Computed values

formula; symmetry; case; theory; remark; result
the gas-phase dissociative ionization e⁻ + WMe → W⁺ + CH3 + 2 e⁻; -; -; B2GP-PLYP-D3(BJ)//ωB97X-D3(BJ); not checked against measurements; Eth (thermochemical, 0 K) 10.27 eV
clean Cu(111) surface; -; "Si atom (bonded to 3 H and N, and to 3 Cu of the surface; one of 2 alike) of intact adsorbed trisilylamine, surface coverage 1.14 nm⁻²"; RPBE ΔSCF on r2SCAN+rVV10 geometries; its lab check passed, but had no case like this; binding energy of the Si 2p3/2 photoemission line (zero at the Fermi level, calibrated using one measured line) 100.81 eV
rock salt magnesium monoxide; -; Ge_i migration, path: the lowest for long-range travel within one plane, charge 0; HSE; not checked against measurements; "ΔP_min, lowest principal value of the transition-state elastic dipole tensor less the orientational average of the ground-state one (P > 0 for expansion) -14.4 eV; intermediate principal value of the saddle-point elastic dipole tensor relative to the orientation-averaged ground state (positive = expansive) 3.1 eV; largest eigenvalue of ΔPij = Pij(saddle) − ⟨Pij(ground state)⟩ averaged over orientations (positive for lattice expansion) 16.0 eV"
2H-MoTe2 (P63/mmc) with a substitutional Re_Mo density of 5.4×10²⁰ cm⁻³ (4.17% of the Mo sublattice); -; bulk layered crystal, periodic array of neutral dopants, at the undoped r2SCAN+rVV10 lattice, site symmetry mm2, no spin-orbit coupling; r2SCAN on r2SCAN+rVV10 geometries; "not checked against measurements; another form is close in energy, and other methods may prefer it"; cell volume times rms matrix element of the dopant potential between conduction states separated by 0.59 Å⁻¹ and lying 0.02 eV from the band edge 45 eV Å³
oxygen adatom on ruthenium (0001); -; -; transition-state theory on r2SCAN+rVV10; this method missed its lab check on barriers; "hop frequency per pathway in the easiest direction at 25 °C 1.2 s⁻¹; hop frequency per pathway in the easiest direction at 100 °C 470 s⁻¹; hop frequency per pathway in the easiest direction at 250 °C 440000 s⁻¹; hop frequency per pathway in the easiest direction at 400 °C 1.9e+07 s⁻¹"
bare Ir(111); -; etch step HF(g) → F (on 1 Ir) + H (on 1 Ir) (HF breaking its H-F bond), 1.02 nm² cell; transition-state theory on r2SCAN+rVV10; not checked against measurements; "lg(r/s⁻¹) per free surface site at 25 °C, starting from the gas at a pressure of 1 Torr -0.2; lg(r/s⁻¹) per free surface site at 250 °C, starting from the gas at a pressure of 1 Torr 1.1; lg(r/s⁻¹) per free surface site at 600 °C, starting from the gas at a pressure of 1 Torr 2.0; log10 of the first-order rate constant in s⁻¹ for reaction of the adsorbed reactant at 25 °C 4.5; log10 of the first-order rate constant in s⁻¹ for reaction of the adsorbed reactant at 250 °C 7.2"
surface reaction BBB_ads → B2_ads + B_ads on single-crystal Mo(110); -; -; rev-vdW-DF2; not checked against measurements; reaction energy for separately adsorbed reactants and products 0.69 eV
dissociation of OsOCl2 into OsOCl and Cl in the gas phase; -; -; r2SCAN-D4//ωB97X-D3(BJ); "not checked against measurements; includes a large, rough spin-orbit shift"; 0 K bond dissociation energy 3.83 eV
2H-moly disulfide; P63/mmc, hexagonal; Y replacing Mo; G₀W₀@r2SCAN + r2SCAN+rVV10 relaxation energies; "a charge may not be stable; less sure for a partly filled d or f shell; a doubtful quasiparticle; not converged with the cell's size; not checked against measurements"; (-2/-3) defect level above the top of the valence band 1.49 eV
Ce-doped t-ZrO2 (P42/nmc, 18.8% Ce on cation sites); -; relaxed lattice parameters and positions (zero stress), one Zr26Ce6O64 SQS, no configurational averaging; r2SCAN+rVV10; -; "Bader charge of Ce (average) 2.41 e; Bader charge of Zr (average) 2.69 e; Bader charge of O (average) -1.32 e"
bilayer of a-HfO2 on top of a-Al2O3; -; "O atom (bonded to 3 Al at 1.75 to 1.99 Å; 1.8 Å into the amorphous Al2O3 from the interface) in a stack"; PBEsol ΔSCF on HSE06 geometries; "atoms' shifts narrowly missed their lab check; one small model of the interface; the band offset between the layers probably has the wrong sign"; "O 1s core-level shift with respect to the mean binding energy in the a-HfO2 interior 0.89 eV; initial-state component of the oxygen 1s chemical shift from the mean peak position inside the amorphous HfO2 0.00 eV; final-state contribution to the O 1s core-level shift relative to the mean line inside the amorphous HfO2 0.89 eV"
gas-phase reaction Ir(iPr-amd)3 → Ir(iPr-amd)2 + iPr-amd; -; iPr-amd: N,N'-diisopropylacetamidinato; ωB97M(2)//PBE0-D3(BJ); not checked against measurements; bond dissociation enthalpy at 298 K 326.5 kJ/mol